First-principles data

Compound	Space group	System	Functional	Remark	Result
clean TiN(100)	-	ordered monolayer of the alkyne C8H6 (R-C≡CH → RCC* + ½ H2, R = phenyl), surface density 4.48 molecules per nm², 2 in each cell	optB88-vdW on rev-vdW-DF2 geometries	this kind of calculation missed its lab check; such changes were mostly too negative; noisy by about 0.05 eV	work function change upon coating 0.88 eV
Wulff shape of polar orthorhombic (Pca21) Hf0.5Zr0.5O2	-	polar axis c, with water at a chemical potential of -1.5 eV from a free molecule's energy at 0 K, built from the faces (001), (010), (011), (100), (101), (110), (111)	r2SCAN+rVV10	not checked against measurements	contribution of (010) facets to the total surface area 6 %
the gas-phase protolysis HfCl3F + HF → HfCl2F2 + HCl	-	-	ωB97X-D3(BJ)	-	Hf–F internuclear separation for the new bond in the first-listed product 1.89 Å; Hf–F Mayer bond order in the first product (new bond) 1.03; Hirshfeld charge of Hf in the first product 0.86 e; length of the new hydrogen–chlorine bond in the second reaction product 1.28 Å; Mayer bond order of the second product's new hydrogen–chlorine bond 0.99
Ni3Sn4	C2/m	Ni3Sn4-type structure, b < c < a setting, β = 105°, uniaxial tension along [001], all other stress components relaxed	r2SCAN meta-GGA	-	shortest Ni–Sn bond length at peak stress among bonds present in the unstrained crystal 2.55 Å; longest Ni-Sn distance at maximum stress among pairs that are neighbours in the undeformed lattice 3.07 Å; shortest interatomic distance d(Sn–Sn) at the highest stress for pairs that were neighbours before straining 3.1 Å; maximum Sn-Sn distance at maximum stress among pairs that are neighbors at zero strain 3.10 Å; shortest interatomic distance d(Ni–Ni) at the highest stress for pairs that were neighbours before straining 2.7 Å; maximum Ni-Ni distance at maximum stress among pairs that are neighbors at zero strain 2.80 Å
aluminum nitride (AlN)	-	substitutional Zn impurity at the Al site, charge +1, spin 1, about Cs symmetry, nucleus: N with 3 Al at 1.86 to 1.91 Å and 1 Zn at 1.92 Å, 3.27 Å from the atom with the most spin, mean of 2 alike	PBEsol on HSE06 geometries	-	isotropic part of the nitrogen-14 hyperfine tensor 1.39 MHz; dipolar hyperfine coupling T of ¹⁴N (A∥ = A_iso + 2T) 2.75 MHz; e²Qq/h (¹⁴N) 1.30 MHz; local spin population from Voronoi analysis 0.160 electrons
magnesia (MgO)	-	complex formed by a substitutional Li impurity at the Mg site and a substitutional Li impurity at the Mg site, charge -1, spin 1/2, about C2v symmetry, nucleus: Mg with 6 O at 2.04 to 2.13 Å, 2.1 Å from the atom with the most spin, mean of 2 alike	r2SCAN on HSE06 geometries	HSE06, which gave the structure, may spread the hole too far	local spin population from Voronoi analysis -0.001 electrons
AlP (F-43m) with S on 3.12% of the P sites (7.6×10²⁰ cm⁻³)	-	periodic array of neutral dopants, at the undoped r2SCAN lattice, no spin-orbit coupling	HSE06 on r2SCAN geometries	not checked against measurements	shift with doping of the lowest-lying state of the split conduction band minimum (CBM) -0.162 eV; unfolding weight of the lowest-energy CBM sublevel 32 %; change in energy on doping of the second-lowest level arising from the conduction band edge splitting -0.017 eV; spectral weight of the second-lowest level of the split conduction band edge 67 %
the reaction SiH3CH3* → SiH2CH3* + H* on Ru/Si-terminated CsCl-type RuSi(110) precovered with 2.1 tmm per nm²	-	0.97 nm² cell, tmm: trimethylenemethane	RPBE//rev-vdW-DF2	it may split as it lands	E_TS − E_IS, with the adsorbed reactant as initial state 0.61 eV
cleavage of the Mn(CO)3–OH bond in gas-phase Mn(OH)(CO)3	-	-	CCSD(T)//ωB97X-D3(BJ)	not checked against measurements; some of this molecule's thresholds have a large triples correction; spin-contaminated	D_0 4.76 eV
single Mg atom adsorbed at an A-type, square-microfaceted step of Ni(111)	-	-	RPBE	-	adatom energy at the step bottom relative to the terrace -0.639 eV
otherwise clean GaN(10-10) surface	-	reaction Cl* + H* → HCl(g) (recombinative desorption) at two top atoms that face each other across a trough (Ga-Cl and N-H), in-plane supercell area 1.32 nm²	ωB97M-V//r2SCAN+rVV10	not checked against measurements	reaction energy with products at infinite separation 2.91 eV
HfO2(-111) (monoclinic, hydroxylated, terminal OH 2.3/nm², bridging OH 2.3/nm²)	-	band of the torsion of OH bonded to Hf (mixed with the Hf-O stretch of OH bonded to Hf; one mode per cell) at the reacting site before the step O-H* + AlMe3 → O-AlMe2* + CH4, 1.3 nm² per periodic cell	r2SCAN+rVV10	not checked against measurements	IR intensity per cell with the field normal to the surface 61 km/mol
bare Cu(100) surface	-	Cl atom (bonded to 4 Cu of the surface) of reacted SiH2Cl2 (split into ClH2Si (on Cu) and Cl (on Cu)), surface coverage 0.99 nm⁻²	PBEsol ΔSCF on r2SCAN+rVV10 geometries	its lab check passed, but had no case like this; other products may be lower	E_B(Cl 2p3/2) (E_F = 0, calibrated to one experimental line) 198.76 eV
bare C54-TiSi2(001)	-	C atom (in C5H5; bonded to H and 2 C, and to Ti of the surface; one of 5 alike) of reacted TiCp(NMe2)3 (split into C6H18N3Ti (on Si and Ti) and C5H5 (on Ti)), coverage 0.64 per nm²	r2SCAN ΔSCF on r2SCAN+rVV10 geometries	its lab check passed, but had no case like this; the thin slab distorts; the surface is metastable, as it has a lower form; other products may be lower	E_B(C 1s) (E_F = 0, calibrated to one experimental line) 284.45 eV
reactant complex of the gas-phase protolysis SiH(N(CH3)2)3 + HCOOH → SiH(N(CH3)2)2(OCHO) + HN(CH3)2	-	calculated as a singlet	ωB97X-D3(BJ)	-	hydrogen–nitrogen distance for the bond that the reaction forms 1.74 Å; hydrogen-nitrogen bond order from Mayer analysis for the bond that the reaction forms 0.10
(0001)-oriented wurtzite AlN between short-circuited (110)-oriented WSi2 electrodes	-	8 cation planes thick, tetragonal WSi2 strained to fit the film, abrupt single-domain model, polarized from bottom to top, with one N vacancy in the outermost layer at the bottom interface, one per 75 Å², neutral cell	PBEsol with a finer k-mesh on r2SCAN+rVV10 geometries	not checked against measurements; an electrode reconstructed	defect formation energy of the vacancy (chemical potential from N2 at 0 K, no correction applied) 2.95 eV
zinc-blende GaAs	F-43m	N on As's site next to Si on Ga's site, charge 0, spin 1/2, about Cs symmetry, nucleus: Ga with 4 As at 2.44 to 2.51 Å, 4.3 Å from the atom with the most spin, mean of 2 alike	HSE06 hybrid DFT	this charge is never the stable one; probably depends on the cell's size; rough, as it's sensitive to the k-mesh; the isotropic part lacks core polarization	A_iso(⁶⁹Ga) 216 MHz; ⁶⁹Ga anisotropic hyperfine parameter b (A∥ = a + 2b) 4.57 MHz
cassiterite (stannic oxide)	-	complex formed by a substitutional Ga impurity at the Sn site and a substitutional Nb impurity at the Sn site, charge +1, spin 1/2, about Cs symmetry, nucleus: Sn with 6 O at 2.05 to 2.09 Å, 4.72 Å from the atom with the most spin, mean of 2 alike	HSE06 hybrid DFT	-	local spin population from Voronoi analysis 0.000 electrons; N_d↑ − N_d↓ in the atom's PAW sphere 0.001 electrons
amorphous 1:3:6 indium-gallium-zinc oxide	-	Zn atom (bonded to 4 O and 1 H; to 4 O without the defect; 1.83 Å from the defect) at interstitial H (charge -1; as H on metal; nearest metals Zn at 1.6 Å, Zn at 1.8 Å, Ga at 2.5 Å, Zn at 3.1 Å and Zn at 3.3 Å)	LAK on r2SCAN geometries	such values missed their lab check; a learned potential made the glass; usually not the lowest form at this charge; the sign means little, as η is near 1	⁶⁷Zn quadrupole coupling C_Q (eQV_zz/h) -11.2 MHz
3C-silicon carbide	F-43m	complex formed by a substitutional B impurity at the C site and a substitutional B impurity at the C site, 3C polytype, charge -1, spin 1/2, about C2v symmetry, nucleus: Si with 3 C at 1.89 to 1.91 Å and 1 B at 1.96 Å, 1.96 Å from the atom with the most spin, mean of 2 alike	r2SCAN on HSE06 geometries	the isotropic part lacks core polarization	Fermi-contact hyperfine coupling a for silicon-29 -55.4 MHz; anisotropic HF interaction constant b for ²⁹Si (defined by A∥ = a + 2b) -11.6 MHz
O vacancy near the HfO2-on-Ge(001) interface after H addition to the defect	-	d = 0.4 Å from interface 1 (upper Ge(001)/a-HfO2 interface) into amorphous HfO2	HSE06 hybrid DFT	one site in one model; includes a wider rearrangement of the stack; the carrier is trapped on other atoms nearby; the passivant doesn't stay bonded at the defect; not checked against measurements	hydrogen binding energy (positive when bound, relative to the free atom) for a charge-conserving reaction at q = +1 3.88 eV
heavily iodine-doped β-Ga2O3 (C2/m) with dopants occupying 5.56% of the oxygen sites (3.2×10²¹ atoms/cm³)	-	periodic neutral doping, site next to 3 Ga atoms (1 tetrahedral), host r2SCAN lattice, without spin-orbit coupling	TASK on r2SCAN geometries	the same calculation in HSE06 missed its lab check	optical bandgap increase with E_F raised rigidly in the undoped host bands to give the same electron count 1.821 eV; rigid-band electron optical effective mass of the undoped host at equal carrier density 0.597 m_e; rigid-band unscreened plasma energy of the pristine host at equal electron density 2.71 eV
reaction Ni(EtCp)2* → Ni(cyclo[C(CHCH3)CHCHCHCH])(EtCp)* + H* on Al/Ni-terminated NiAl(110) precovered with 21.9 Ni per nm²	-	slab cell with a surface area of 1.64 nm²	rev-vdW-DF2	this method missed its lab check on clean surfaces' barriers; the program warned about an electronic state; it binds differently on the clean surface	change in apparent activation energy relative to the clean surface, both measured from the gas phase -1.60 eV
a-Al2O3 on a-InGaZnO4	-	model's only O atom bonded to three Al and one In in the amorphous Al2O3 in a stack	PBEsol on HSE06 geometries	atoms' shifts narrowly missed their lab check; one small model of the interface	O 1s initial-state CLS with respect to the average line position in the a-Al2O3 interior -0.06 eV